Within SevenNet-0 (machine-learned potential), ordered Sn0.25Si0.25Ge0.5O2 in P-1, #2 (+1% (001) biaxial strain) is found to have an energy relative to the unstrained cell of 2.169 meV/atom and a mean in-plane stress, positive in tension of 3.418 GPa.
Within PET-OMAD-S (machine-learned potential), Ba2PbSnO6 in P4/mmm (+3% biaxial strain in the (001) plane, other dimensions held) is found to have an energy relative to the unstrained cell of 23.18 meV/atom and a mean in-plane stress, positive in tension of 7.603 GPa.
Within PET-OMAD-S (machine-learned potential), ordered Sc0.5In0.5N in C2/m, #12 (-1.6% (001) biaxial strain) is found to have an energy relative to the unstrained cell of 7.541 meV/atom and a mean in-plane stress, positive in tension of -6.477 GPa.
GeSi13 in R3m, #160 (+2.4% (0001) biaxial strain) was studied in Tersoff (force field), where its energy relative to the unstrained cell equals 14.84 meV/atom and its mean in-plane stress, positive in tension equals 4.754 GPa.
Within SevenNet-l3i5 (machine-learned potential), ordered NaMnP0.25As0.75 in P4mm, #99 (+1.6% (100) biaxial strain) is found to have an energy relative to the unstrained cell of 1.237 meV/atom and a mean in-plane stress, positive in tension of 0.652 GPa.
MoNbSSe3 in P3m1, #156 (+3% (0001) biaxial strain) was studied in r²SCAN+rVV10 (remark: doubtful: it includes the strain energy of another functional's geometry), where its energy relative to the unstrained cell equals 4.074 meV/atom.
Within PBEsol, ordered Hf0.5Zr0.5GeO4 in I-4m2, #119 (-3% (001) biaxial strain) is found to have an energy relative to the unstrained cell of 26.29 meV/atom and a mean in-plane stress, positive in tension of -12.28 GPa.
ordered In0.5Ga0.5Sb in P3m1, #156 (+1% [1-100] uniaxial strain) was studied in PET-MAD-S 1.6+D3(BJ) (machine-learned potential), where its energy relative to the unstrained cell equals 0.650 meV/atom and its uniaxial stress, positive in tension equals 0.666 GPa.